Simulation summary

r2SCAN+rVV10 run on Ge2Pd3 [Cmcm, no. 63], (100) surface plane finished: γ_surf = 1.4 J/m2